Computed values

According to r2SCAN on r2SCAN+rVV10 geometries, the reaction Ca-O + NH3 → Ca-NH2 + H-O of one molecule with one Ca-O bond in amorphous CaMgSi2O6 network (one 2.36-Å bond chosen as typical, the Ca under attack bonded to 6 O, the departing O to 1 Si, 1 Mg and 1 Ca at 104° and 129° to that bond) (remark: barely checked against measurements; a learned potential made the glass; other bonds change too; probably about 0.2 eV too low, to judge by coupled cluster on molecules; the search is unsure in glasses with a metal; the attacked bond doesn't fully break) has a transition state energy ETS (referenced to the free gas and pristine glass) of 2.23 eV.